1. t-Hf0.5Zr0.5O2:Y (P42/nmc) with 6.25% Y on the cation sublattice and 1.56% charge-compensating V_O on the O sublattice, in-plane lattice fixed to the polar phase's (001) plane at 0% biaxial strain, most stable orientation of this phase, one Hf15Zr15Y2O63 special quasirandom structure: r2SCAN+rVV10 (remark: the tetragonal cell is distorted, and is tetragonal only on average) average effective coordination number of O 3.3, average bond length of O 2.146 Å
2. polar orthorhombic (Pca21) Hf0.5Zr0.5O2 with Al on 6.25% of the cation sites and compensating vacancies on 1.56% of the O sites, (001) film at -2% biaxial strain, one quasi-random Hf15Zr15Al2O63 cell: r2SCAN+rVV10 average effective coordination number of O 3.3, average bond length of O 2.102 Å
3. polar Pca2₁ phase of Hf0.5Zr0.5O2 with 3.12 cat.% Mg and compensating vacancies on 1.56% of O sites, film orientation (111), +3% biaxial strain, Zr16Hf15MgO63 simulation cell, one quasi-random structure: r2SCAN+rVV10 average effective coordination number of O 3.3, average bond length of O 2.145 Å
4. monoclinic (P21/c) Hf0.5Zr0.5O2 with Sc on 18.8% of the cation sites and compensating vacancies on 4.69% of the O sites, stress-free, one quasi-random Hf13Zr13Sc6O61 cell: r2SCAN+rVV10 average effective coordination number of O 3.4, average bond length of O 2.125 Å
5. non-polar orthorhombic (Pbcn) HfO2 with Ca on 6.25% of the cation sites and Mo on 6.25% of the cation sites, stress-free, one quasi-random Hf28Ca2Mo2O64 cell: r2SCAN+rVV10 average effective coordination number of O 2.7, average bond length of O 2.058 Å
6. Hf0.5Zr0.5O2 in the orthorhombic Pbcn structure with 6.25% Ti substitution on the cation sublattice, in-plane lattice fixed to the polar phase's (111) plane at +3% biaxial strain, most stable orientation of this phase, one Hf15Zr15Ti2O64 special quasirandom structure: r2SCAN+rVV10 average effective coordination number of O 2.9, average bond length of O 2.086 Å
7. monoclinic (P21/c) Hf0.5Zr0.5O2 with Te on 12.5% of the cation sites, stress-free, one quasi-random Hf14Zr14Te4O64 cell: r2SCAN+rVV10 average effective coordination number of O 3.3, average bond length of O 2.133 Å
8. antipolar orthorhombic (Pbca) ZrO2 with Sc on 6.25% of the cation sites and Nb on 6.25% of the cation sites, stress-free, one quasi-random Zr28Sc2Nb2O64 cell: r2SCAN+rVV10 average effective coordination number of O 3.4, average bond length of O 2.138 Å
9. monoclinic Hf0.5Zr0.5O2, space group P21/c, doped with strontium (6.25% of cation sites) and containing 3.12% compensating oxygen vacancies, in-plane lattice fixed to the polar phase's (001) plane at 0% biaxial strain, most stable orientation of this phase, one Hf15Zr15Sr2O62 special quasirandom structure: r2SCAN+rVV10 average effective coordination number of O 3.3, average bond length of O 2.131 Å
10. monoclinic Hf0.5Zr0.5O2, space group P21/c, doped with chromium (18.8% of cation sites) and containing 4.69% compensating oxygen vacancies, fully relaxed, single Hf13Zr13Cr6O61 SQS: r2SCAN+rVV10 (remark: the atoms moved further after the cell was relaxed, which leaves some stress) average effective coordination number of O 3.3, average bond length of O 2.099 Å
11. antipolar o-Hf0.5Zr0.5O2 (Pbca) doped with 3.12 cat.% Gd and with F on 1.56% of the anion sites, fully relaxed, single Zr16Hf15GdO63F SQS: r2SCAN+rVV10 average effective coordination number of O 3.4, average bond length of O 2.142 Å, average effective coordination number of F 3.0, average bond length of F 2.216 Å
12. polar orthorhombic (Pca21) HfO2 with Gd on 3.12% of the cation sites and Nb on 3.12% of the cation sites, stress-free, one quasi-random Hf30GdNbO64 cell: r2SCAN+rVV10 average effective coordination number of O 3.4, average bond length of O 2.129 Å
13. Ca-doped, O-deficient Pca2_1 Hf0.5Zr0.5O2 with Ca on 3.12% of cation sites and O vacancies on 1.56% (charge-compensating) plus 3.12% (uncompensated) of the O sites, fully relaxed, single Zr16Hf15CaO61 SQS: r2SCAN+rVV10 average effective coordination number of O 3.4, average bond length of O 2.137 Å
14. scandium and tungsten co-doped HfO2, monoclinic P21/c polymorph, 6.25% and 3.12% of cation sites respectively, fully relaxed, single Hf29Sc2WO64 SQS: r2SCAN+rVV10 average effective coordination number of O 3.4, average bond length of O 2.119 Å
15. Be/O co-substituted B1-GaN (Be on 8.33% of cation sites, O on 8.33% of anion sites), fully relaxed, single Ga44Be4N44O4 SQS: r2SCAN+rVV10 average effective coordination number of O 4.4, average bond length of O 2.060 Å
16. Ce-doped tetragonal Hf0.5Zr0.5O2 (P42/nmc) with 6.25% of the cation sites substituted, in-plane lattice fixed to the polar phase's (001) plane at -3% biaxial strain, most stable orientation of this phase, one Hf15Zr15Ce2O64 special quasirandom structure: r2SCAN+rVV10 average effective coordination number of O 3.3, average bond length of O 2.139 Å
17. tetragonal (P42/nmc) ZrO2 with La on 6.25% of the cation sites and W on 3.12% of the cation sites, stress-free, one quasi-random Zr29La2WO64 cell: r2SCAN+rVV10 average effective coordination number of O 3.2, average bond length of O 2.143 Å
18. polar Pca2₁ phase of Hf0.5Zr0.5O2 with 3.12 cat.% Ta and N on 1.56% of anion sites, fully relaxed, single Zr16Hf15TaO63N SQS: r2SCAN+rVV10 average effective coordination number of O 3.4, average bond length of O 2.136 Å, average effective coordination number of N 3.6, average bond length of N 2.102 Å
19. Ge-doped tetragonal Hf0.5Zr0.5O2 (P42/nmc) with 6.25% of the cation sites substituted, fully relaxed, single Hf15Zr15Ge2O64 SQS: r2SCAN+rVV10 average effective coordination number of O 3.0, average bond length of O 2.098 Å
20. tetragonal (P42/nmc) Hf0.5Zr0.5O2 with Er on 12.5% of the cation sites and compensating vacancies on 3.12% of the O sites, stress-free, one quasi-random Hf14Zr14Er4O62 cell: r2SCAN+rVV10 average effective coordination number of O 3.5, average bond length of O 2.164 Å
21. aluminum and niobium co-doped HfO2, monoclinic P21/c polymorph, 6.25% and 6.25% of cation sites respectively, fully relaxed, single Hf28Al2Nb2O64 SQS: r2SCAN+rVV10 average effective coordination number of O 3.3, average bond length of O 2.104 Å
22. Lu/Nb co-doped orthorhombic Pbcn HfO2 with 3.12% Lu and 3.12% Nb on the cation sites, fully relaxed, single Hf30LuNbO64 SQS: r2SCAN+rVV10 average effective coordination number of O 2.9, average bond length of O 2.079 Å
23. antipolar orthorhombic (Pbca) Hf0.5Zr0.5O2 with Y on 6.25% of the cation sites, compensating vacancies on 1.56% of the O sites and uncompensated vacancies on 1.56% of the O sites, stress-free, one quasi-random Hf15Zr15Y2O62 cell: r2SCAN+rVV10 average effective coordination number of O 3.4, average bond length of O 2.141 Å
24. yttrium- and gadolinium-doped Pca2_1 ZrO2 with the two dopants on 6.25% and 6.25% of the cation sites respectively and 3.12% of the O sites vacant for charge compensation, fully relaxed, single Zr28Y2Gd2O62 SQS: r2SCAN+rVV10 (remark: a more distorted form of the stress-free polar phase is lower) average effective coordination number of O 3.3, average bond length of O 2.150 Å